[MACE-MPA-0 (machine-learned potential)] LiIr2Sn2 (Pmmn): modulus of rigidity (Hill average) = 38.75 GPa, E_Hill = 104.1 GPa, highest zone-center phonon frequency of the computed cell = 401.1 cm⁻¹, isotropic Poisson ratio (VRH) = 0.343, longitudinal sound speed in the polycrystalline material = 3.780 km s⁻¹, polycrystalline transverse sound velocity = 1.848 km s⁻¹
[MACE-MPA-0 (machine-learned potential)] Sr3CaCuAgSb2 (Pm), 2 + 2 superlattice: modulus of rigidity (Hill average) = 16.57 GPa, E_Hill = 42.26 GPa, isotropic Poisson ratio (VRH) = 0.276, longitudinal sound speed in the polycrystalline material = 3.284 km s⁻¹, polycrystalline transverse sound velocity = 1.828 km s⁻¹, θ_D from the mean sound velocity = 194.9 K